Computed values

Task: estimate the r2SCAN result for the barium titanium tantalum oxide Ba2TiTaO6 (space group Fm-3m).
Answer: density 7.47 g/cm³, energy above competing phases -8 meV/atom, cohesive energy 6.70 eV/atom and states at Fermi level 0.24 per eV per atom

Q: What does r2SCAN give for Ce3Co2B2N3 (space group I4/mmm)?
A: The density is 7.79 g/cm³, the energy above competing phases is -5 meV/atom, the cohesive energy is 6.00 eV/atom and the states at Fermi level is 0.59 per eV per atom.

Q: What does r2SCAN give for Co2(CN2)3 (space group R-3c)?
A: The density is 3.71 g/cm³, the energy above competing phases is 171 meV/atom and the cohesive energy is 5.39 eV/atom.

Task: estimate the r2SCAN+rVV10 result for the cesium thallium scandium bromide Cs2TlScBr6 (space group Fm-3m).
Answer: density 4.37 g/cm³, energy above competing phases 33 meV/atom and cohesive energy 3.52 eV/atom

Q: What does r2SCAN give for the Pa-Ir-Sn compound PaIrSn (space group F-43m)?
A: The density is 12.55 g/cm³, the energy above competing phases is 0 meV/atom and the cohesive energy is 6.35 eV/atom.

Task: estimate the r2SCAN+rVV10 result for the potassium hafnium sulfide K2HfS3 (space group Cmc2_1).
Answer: density 3.47 g/cm³, energy above competing phases -104 meV/atom and cohesive energy 4.68 eV/atom

Q: What does r2SCAN give for the calcium thorium fluoride CaThF6 (space group P-6m2)?
A: The density is 6.20 g/cm³ and the cohesive energy is 5.95 eV/atom.

Task: estimate the r2SCAN+rVV10 result for Hf4As2Te3 (space group R3m).
Answer: density 9.61 g/cm³, energy above competing phases 26 meV/atom, cohesive energy 5.50 eV/atom and states at Fermi level 0.21 per eV per atom

Task: estimate the r2SCAN result for AlSbO2F4 (space group P2_1/c).
Answer: density 4.57 g/cm³ and cohesive energy 4.69 eV/atom

Task: estimate the HSE06+D3 result for LaCI (space group C2/m).
Answer: density 5.74 g/cm³

Task: estimate the r2SCAN+U result for the potassium tungsten oxide K3W4O13 (space group I4/mmm).
Answer: density 6.90 g/cm³ and states at Fermi level 0.06 per eV per atom

Q: What does r2SCAN give for TiCCl4F4 (space group P-1)?
A: The density is 2.23 g/cm³, the energy above competing phases is 43 meV/atom and the cohesive energy is 3.99 eV/atom.

Task: estimate the r2SCAN result for the rubidium cobalt oxide RbCoO3 (space group P6_3/mmc).
Answer: density 4.35 g/cm³, energy above competing phases 109 meV/atom, cohesive energy 3.98 eV/atom and states at Fermi level 0.46 per eV per atom

Task: estimate the r2SCAN result for the Li-Ta-Ni compound LiTaNi4 (space group F-43m) (no spin).
Answer: density 9.81 g/cm³, cohesive energy 4.84 eV/atom and states at Fermi level 0.469 per eV per atom

Task: estimate the r2SCAN+U+rVV10 result for scacchite (manganese(II) chloride).
Answer: density 3.05 g/cm³ and energy above competing phases -522 meV/atom
Experimentally, it has a density of 2.98 g/cm³ (scacchite, specific gravity).

Q: What does r2SCAN+U give for the chromium vanadium molybdenum oxide Cr2VMoO8 (space group C2)?
A: The density is 5.11 g/cm³ and the energy above competing phases is 26 meV/atom.

Task: estimate the r2SCAN result for the rubidium manganese chromium telluride RbMnCrTe2 (space group I-4m2).
Answer: density 4.93 g/cm³, energy above competing phases 14 meV/atom and cohesive energy 3.16 eV/atom

Task: estimate the r2SCAN result for the manganese boride MnB3 (space group C2/m).
Answer: density 4.89 g/cm³, energy above competing phases 35 meV/atom, cohesive energy 5.69 eV/atom and states at Fermi level 0.18 per eV per atom

Q: What does r2SCAN+U give for the lithium manganese iron oxide Li4MnFe3O8 (space group P-1)?
A: The density is 4.34 g/cm³ and the energy above competing phases is 27 meV/atom.

Q: What does PBE give for Be2NBr (space group Pna2_1)?
A: The density is 3.75 g/cm³, the energy above competing phases is 235 meV/atom and the cohesive energy is 4.35 eV/atom.

Task: estimate the r2SCAN result for the sodium magnesium niobium oxide Na3MgNbO5 (space group P2/c).
Answer: density 3.90 g/cm³, energy above competing phases 23 meV/atom and cohesive energy 5.08 eV/atom

Q: What does r2SCAN give for TlBeF4 (space group P-3)?
A: The density is 5.46 g/cm³, the energy above competing phases is 31 meV/atom and the cohesive energy is 4.30 eV/atom.

Task: estimate the r2SCAN+U result for NbV(BO3)2 (space group P-1).
Answer: density 4.40 g/cm³ and energy above competing phases 51 meV/atom

Q: What does r2SCAN give for TlPF6 (space group R-3m)?
A: The density is 4.93 g/cm³, the energy above competing phases is -140 meV/atom and the cohesive energy is 4.05 eV/atom.
Experiment gives TlPF6 (phase not stated) a density of 4.6 g/cm³ (298 K).

Q: What does r2SCAN give for LiGaSi2O6 (space group Cc)?
A: The density is 2.25 g/cm³ and the cohesive energy is 5.69 eV/atom.

Q: What does PBE give for the nickel beryllium carbide NiBe5C (space group P4/mmm)?
A: The density is 3.54 g/cm³, the energy above competing phases is 82 meV/atom, the cohesive energy is 4.66 eV/atom and the states at Fermi level is 0.10 per eV per atom.

Q: What does r2SCAN give for the lithium iron carbide Li2FeC (space group P6/mmm)?
A: The density is 2.84 g/cm³, the cohesive energy is 3.59 eV/atom and the states at Fermi level is 0.46 per eV per atom.

Q: What does r2SCAN+U give for Pr2MgMnO6 (space group R-3)?
A: The density is 6.60 g/cm³ and the energy above competing phases is -95 meV/atom.

Q: What does r2SCAN give for the potassium thallium aluminum fluoride KTl2AlF6 (space group Fm-3m)?
A: The density is 6.03 g/cm³, the energy above competing phases is -6 meV/atom and the cohesive energy is 4.36 eV/atom.

Q: What does r2SCAN+D4 give for ZnMoTeO6 (space group P2_12_12)?
A: The density is 5.47 g/cm³ and the energy above competing phases is 8 meV/atom.
In the lab, it shows a density of 5.412 g/cm³ (orthorhombic, from X-ray cell).

Q: What does r2SCAN+U give for Li3Fe3SbO8 (space group C2/m)?
A: The density is 4.67 g/cm³ and the energy above competing phases is 81 meV/atom.

Task: estimate the PBE result for ZnZr(BO3)2 (space group P-31c).
Answer: density 4.43 g/cm³, energy above competing phases 58 meV/atom and cohesive energy 6.33 eV/atom